{"formula": "laurionite (HPbOCl)", "case": "antimony at the lead position, 1 out of 8", "xc": "DFT (LDA)", "remark": "doubtful: it includes the strain energy of another functional's geometry", "substitutional energy [eV]": 2.0}